| formula | symmetry | functional | formation energy [eV per atom] |
|---|---|---|---|
| Y₅RuSi₂ | Pbam | DFT-r2SCAN | -0.61 |